Task: estimate the PBEsol on HSE06 geometries result for an iridium atom occupying a zirconium lattice site (IrZr) in m-ZrO<sub>2</sub> (charge -2, spin 1/2, about C1 symmetry, nucleus: Zr with 7 O at 2.05 to 2.22 Å, 3.58 Å from the atom with the most spin) (remark: hardly checked against measurements for such a metal; this charge is never the stable one; the isotropic part lacks core polarization).
Answer: ⁹¹Zr anisotropic hyperfine coupling constant b (A∥ = a + 2b) -1.25 MHz